formula & symmetry & case & method & remark & result \\
\hline
baddeleyite-type hafnia & - & iridium incorporated on the hafnium sublattice, charge +2, spin 3/2, about C1 symmetry, nucleus: O with 1 Ir at 1.88 Å and 2 Hf at 2.29 to 2.33 Å, 1.88 Å from the atom with the most spin & DD-PBE0 on HSE06 geometries & the ground state is unsure & ¹⁷O Fermi contact term -9.36 MHz; axial component of the ¹⁷O hyperfine tensor, (A∥ − A_iso)/2 -10.6 MHz; ¹⁷O quadrupole coupling constant -5.06 MHz; integrated spin magnetization in the atom's Voronoi volume 0.359 electrons \\
4H-SiC & P63mc & C on Si's site next to Mg on Si's site, on the quasi-cubic site of Si and the quasi-cubic site of Si, net spin 1 μB at charge -1 and 0 μB at charge -2 & DD-r2SCAN + one-dimensional multiphonon theory with HSE06 coupling & other routes probably dominate; such values missed their lab check badly, and real capture can be far faster & electron capture cross-section σ_n at 300 K via direct multiphonon emission, defect charge q = -1 before capture 7.8e-23 cm² \\
amorphous InGaZnO_x (In/Ga/Zn molar ratio 1/3/2) & - & Zn atom (bonded to 4 O; 2.77 Å from the defect) at interstitial H (charge -1; as a hydroxyl; nearest metals Ga at 2.4 Å, Ga at 2.7 Å, Ga at 2.7 Å, In at 2.7 Å and In at 2.8 Å) & DFT-r2SCAN & such values missed their lab check; a learned potential made the glass; metals trap two of the electrons, and in HSE06 such forms are almost never as stable as charge +1 & ⁶⁷Zn C_Q 16.9 MHz; quadrupolar asymmetry 0.13 \\
reaction Zr(N(CH3)2)3(Cp)* + H* → Zr(N(CH3)2)3* + CpH* on Al-terminated D023-ZrAl3(110) & - & - & RPBE//rev-vdW-DF2 & a lower path, on which other bonds change too, may exist; a lower minimum lies just before the saddle & activation barrier with respect to the separately adsorbed reactants 1.63 eV \\
SiCl3CH3/NiSi(010) (Ni/Si-terminated, axis convention b < a < c) & - & - & rev-vdW-DF2 & this method missed its lab check on binding energies & ΔG_ads (harmonic approximation, 200 °C, 10 Pa) 0.77 eV; ΔG_ads (harmonic approximation, 300 °C, 10 Pa) 1.01 eV; ΔG_ads (harmonic approximation, 400 °C, 10 Pa) 1.24 eV \\
reaction N2H4* → 2 NH2* on Mo(321) precovered with 1.2 PhEt per nm² & - & 1.67 nm² cell, PhEt: ethylbenzene & r2SCAN+rVV10//rev-vdW-DF2 & the same calculation in rev-vdW-DF2 missed its lab check on clean surfaces' barriers; any barrier to entering the layer is left out & TS energy vs. gas-phase reactant -1.65 eV \\
the reaction Ru(EtCp)2* → Ru(EtCp)* + (EtCp)* on Ru(0001) precovered with 3.8 CO per nm² & - & 1.59 nm² cell & rev-vdW-DF2 & this method missed its lab check on clean surfaces' barriers; the saddle is mainly another motion than the bond's breaking & forward barrier E_a,fwd, referenced to the adsorbed reactant 1.27 eV \\
cobalt substituting for Al at the Σ3 (112)[1-10] symmetric tilt grain boundary in L1₂ Al3Sc & - & solute concentration per unit boundary area: 1.22 nm⁻² & LDA + Landauer transport & the same calculation in r2SCAN missed its lab check on pure metals' clean boundaries; what a magnetic solute adds depends strongly on the functional; the functionals differ on the solute's moment; may not be converged; its magnetic state is unsure & additional specific resistance due to the solute 0.42 fΩ m²; RA product 2.16 fΩ m²; average electron reflection coefficient 54.9 %; Landauer conductance per unit area 0.2541 ×10¹⁵ S/m² \\
Si(OH)3-Si(OH)3 silicon cluster model with its Si-Si bond oxidized by HO2⁻ in aqueous solution & - & extra explicit H2O: 3, etchant: 1 mol/L, path: alternative to lowest found, mechanism: multistep oxidation & r2SCAN-D4/SMD//B3LYP-D4 & this method missed its lab check & activation free energy at 25 °C (largest rise from the reactants or any earlier minimum) 25.3 kJ/mol \\
IrCl(CO)3 adsorbed on Si-terminated IrSi(011) (b < a < c) precovered with 10.2 H nm⁻² & - & A = 1.57 nm² & optB88-vdW//rev-vdW-DF2 & the same calculation in rev-vdW-DF2 missed its lab check on clean surfaces; the layer rearranges into a higher form than its reference, and a lower one may exist & adsorbate binding energy (negative = attractive) -1.89 eV \\
zincblende zinc(II) selenide & - & pair made of nitrogen incorporated on the selenium sublattice and chlorine incorporated on the selenium sublattice, charge state 0, Cs symmetry & PBEsol at r2SCAN's lattice & - & average N–Zn bond length (4 bonds of the defect N, 64-site supercell, single k-point) 1.960 Å \\
β-Si3N4(0001) with 6.0 NH2 and 6.0 NH per nm² & - & reaction N-SiH2(NMe2)* + NH3 → N-SiH2(NH2)* + HNMe2 (co-reactant's ligand exchange; following N-H* + SiH2(NMe2)2 → N-SiH2(NMe2)* + HNMe2; the grafted Si is bonded to one NH of the surface), 1.50 nm² cell & rev-vdW-DF2//r2SCAN+rVV10 & r2SCAN+rVV10 missed its lab check on barriers & energy barrier relative to the adsorbed reactants 1.35 eV; ΔE‡ relative to separated reactants 1.08 eV; back-reaction barrier from the surface-bound products 1.17 eV \\
NbF5 on Si-terminated NbSi2(10-12) with 9.8 H atoms per nm² preadsorbed & - & A = 1.53 nm² & rev-vdW-DF2 & this method missed its lab check on clean surfaces; it may split as it lands & adsorbate binding energy (negative = attractive) -0.54 eV \\
adjacent Nb_W–P_Se complex in free-standing monolayer 2H-WSe2 & - & - & rev-vdW-DF2 & depends on the cell's size; not checked against measurements & formation energy when neutral (from bcc Nb, black P, bcc W and solid Se) 0.65 eV \\
aminosilane (CH3)3Si-N(CH3)2 on an otherwise adsorbate-free Nb(110) facet & - & associative (non-dissociative) adsorption at 0.81 nm⁻² & r2SCAN+rVV10 & this method missed its lab check & electronic adsorption energy ΔE_ads, exothermic negative -1.15 eV \\
isolated system of one neutral rhenium atom and one neutral thallium atom & - & lowest electronic state identified & scalar-relativistic r2SCAN & - & highest occupied molecular orbital energy at a separation of 1.6 Å -4.56 eV; highest occupied molecular orbital energy at a separation of 1.8 Å -4.50 eV; highest occupied molecular orbital energy at a separation of 2 Å -4.45 eV; highest occupied molecular orbital energy at a separation of 2.2 Å -4.17 eV; highest occupied molecular orbital energy at a separation of 2.4 Å -4.35 eV; highest occupied molecular orbital energy at a separation of 2.6 Å -4.00 eV \\
non-crystalline Si2N2O & - & reaction Si-N + H2S → Si-SH + H-N of one molecule with one Si-N bond, one site selected as typical, initial bond length 1.73 Å, attacked Si linked to 1 O and 3 N, leaving-group N to 3 Si at 108° and 111° to the bond being broken & r2SCAN+rVV10 & barely checked against measurements; a learned potential made the glass; probably about 0.2 eV too low, to judge by coupled cluster on molecules; the attacked bond doesn't fully break & relative TS energy ΔE_TS (w.r.t. the gas-phase reactant and guest-free glass) 4.69 eV; activation energy relative to the molecule's lowest-energy state next to the bond 4.66 eV \\
CoSi2 & Fm-3m & randomly placed interstitial C atoms, 5.8 per 100 lattice sites, begun on the site that a DFT search chose & DFT-PBEsol & the interstitials may not be on their most stable site & d_min(C–C) 2.73 Å; minimum C–Co nearest-neighbor distance 1.80 Å; minimum C–Si nearest-neighbor distance 1.75 Å; d_min(Co–Co) 3.57 Å; minimum Co–Si nearest-neighbor distance 2.14 Å; d_min(Si–Si) 2.33 Å \\
isolated slab with 6 metal-atom layers built from bulk P21/c ZrO2 in the (-111) orientation & - & 2×1 in-plane supercell, bare slab, 2 Y replacing Zr plus 1 O vacancy in a 89 Å² cell, dopants in the film's middle layers & LDA on r2SCAN+rVV10 geometries & not checked against measurements & energy to dissolve bixbyite Y2O3 in the host and precipitate monoclinic ZrO2 0.660 eV per Y; unsigned change in vacuum-level step relative to the undoped film 0.13 eV \\
amorphous SiO2 with 4.1 OH per nm² & - & band of the antisymmetric C-H stretch of CH3 bonded to N (the higher in wavenumber of 2 such; one mode per cell) at the reacting site after the step O-H* + (O)2Hf(NEtMe)2* → (O)3Hf(NEtMe)* + HNEtMe (earlier: Hf(NEtMe)4 binds at O-H and loses NEtMe as HNEtMe, then the grafted group loses NEtMe as HNEtMe to another O-H), 1.5 nm² cell & rev-vdW-DF2 & one small patch, and a learned potential made the glass; the product may have lower forms & average bond length for the stretching mode 1.101 Å \\
perovskite BaTiO3 supercell of 8 formula units with 1 Ti replaced by Ga and another 1 by Ta & - & lowest-energy arrangement identified, zero stress, space group Cm (No. 8) & DFT-PBEsol & not checked against measurements & lowest Γ-point optical phonon frequency (40-atom cell, no LO-TO splitting) 97 1/cm; highest optical phonon frequency at q = 0 (40-atom cell, no non-analytical correction) 805 1/cm \\
wurtzite GaN & P63mc & Ca on Ga's site next to a vacancy of Ga, net spin 2 μB at charge -2 and 1 μB at charge -3 & DD-r2SCAN & one charge is never the lowest (negative U); the pair isn't bound at some charges; such barriers missed their lab check, and real ones can be far lower & classical thermal barrier for electron capture from the 1D configuration-coordinate model, starting charge state -2 0.20 eV; Marcus barrier for electron capture in charge state -2 0.22 eV; hole capture barrier from Marcus theory (initial charge state -3) 1.23 eV \\
AlClF2 adspecies on the Al termination of NiAl(100) & - & - & detailed balance with unit sticking on rev-vdW-DF2 & this method missed its lab check on binding energies & desorption rate constant at 200 °C, log10(k/s⁻¹) -11.2; desorption rate constant at 300 °C, log10(k/s⁻¹) -6.3; desorption rate constant at 400 °C, log10(k/s⁻¹) -2.9 \\
alpha-quartz germania & - & zinc in an interstitial position, at the energy minimum of the migration path & DFT-r2SCAN & a rival form or path lies close; not checked against measurements & relaxation volume for q = +2, E_F at the VBM 7.6 Å3; relaxation volume of the defect with charge +2, electron chemical potential at the CBM 20.9 Å3 \\